First-principles data

Task: estimate the transition-state theory on rev-vdW-DF2//r²SCAN+rVV10 result for MoO2Cl2 adsorbed on a full inhibitor layer of 1,2-ethanedithiol (bound by ethanedithiol → C2H5S2* + ½ H2; 3.4 per nm²) on TiN(100) (clean surface) (in-plane cell area 1.78 nm², pressure of the gas 10 Pa) (remark: not checked against measurements; the inhibitors move aside, over an unknown barrier; the reference layer relaxed to a lower form; with estimated vibrations).
Answer: log10 of the equilibrium fractional coverage of the molecular (non-dissociated) precursor state at 400 °C, ignoring its reactions -2.8

Task: estimate the transition-state theory on optB88-vdW//r²SCAN+rVV10 result for MoO2Cl2 adsorbed on a full inhibitor layer of aniline (bound by aniline → C6H6N* + H*; 1.7 per nm²), less one molecule per cell, on bare a-HfO2 (in-plane cell area 1.19 nm², pressure of the gas 10 Pa) (remark: not checked against measurements; one patch of a glass that a learned potential made; the reference layer relaxed to a lower form; with estimated vibrations).
Answer: log10 of the equilibrium fractional coverage of the molecular (non-dissociated) precursor state at 400 °C, ignoring its reactions -0.2